Calculated properties

According to r2SCAN, RbNpWO6 (Imma) has a c-axis hole effective mass of 1.3 m_e, a mh* (∥ b) of 2.5 m_e and a hole effective mass along a of 3.9 m_e. At the r²SCAN+rVV10 level, Tl3Np2PuSe6 (C2/m) shows a mh* (∥ b) of 0.45 m_e and a hole effective mass along a of 1.4 m_e. At the r2SCAN level, CaMg6Zr (P-6m2) shows an imaginary dielectric function ε2 (interband only) at 0.5 eV of 69, an imaginary dielectric function ε2 (interband only) at 0.75 eV of 54, an imaginary dielectric function ε2 (interband only) at 1 eV of 49, an imaginary dielectric function ε2 (interband only) at 1.25 eV of 31, an imaginary dielectric function ε2 (interband only) at 1.5 eV of 21 and an imaginary dielectric function ε2 (interband only) at 2 eV of 14. At the HSE06 level, Hg2F5 (P-1) shows a calculated Eg^dir of 1.65 eV and a calculated energy gap including spin-orbit interaction of 1.60 eV. At the r2SCAN level, AgGaO(SeO4) (C2/c) shows a principal component of the electric field gradient at the silver site of -6.22 ×10²¹ V/m², an EFG asymmetry parameter η at the Ag site of 0.90, a principal component of the electric field gradient at the gallium site of -21.2 ×10²¹ V/m², an EFG asymmetry parameter η at the Ga site of 0.18, a magnitude of CQ(Ga) of 87.6 MHz and a highest-frequency Ga NQR line of 44.0 MHz. At the r2SCAN level, Ti3InCN (P-3m1) shows a volume-normalized absorption cross section of a small nanosphere in water (400–700 nm) of 15 μm²/μm³ and a volume-normalized absorption cross section of a small nanosphere in water (700–1350 nm) of 5.2 μm²/μm³. According to r²SCAN+rVV10, ZnTe (P4_2/mnm) has an effective hole mass parallel to the ab plane of 0.72 m_e and a c-axis hole effective mass of 0.99 m_e. Experimentally, ZnTe (phase not stated) has a hole mass of 0.6 m_e (directional geometric average mass). Experimentally, ZnTe (zincblende, F-43m) has a hole mass of 0.65 m_e (300 K). According to r²SCAN+U, V4OF11 (C2) has a principal component of the electric field gradient at the oxygen site of 0.54 ×10²¹ V/m², an EFG asymmetry parameter η at the O site of 0.92, a magnitude of CQ(O) of 0.335 MHz and a highest-frequency O NQR line of 0.090 MHz. According to r2SCAN, FrNa2Cu3P2 (R-3m) has an effective mass of electrons in the (001) plane of 0.16 m_e and an electron effective mass along c of 0.68 m_e. At the r2SCAN level, Sc2PdZn (Fm-3m) shows a real permittivity ε′ at 633 nm of -3.1 and an ε2 at 633 nm of 6.4. According to r²SCAN+rVV10, LaPS4 (I4_1/acd) has a pressure coefficient of the band gap dE_g/dP of 26.9 meV/GPa, a calculated change in band gap per unit volumetric strain of -1.05 eV, a calculated derivative of the smallest direct gap with respect to ln V of -1.87 eV and a bulk modulus B of 39.2 GPa. According to r2SCAN, La2Pd4Sn3Sb (P-4m2) has a resistivity–mean free path product along the worst axis of 26.5 ×10⁻¹⁶ Ω m².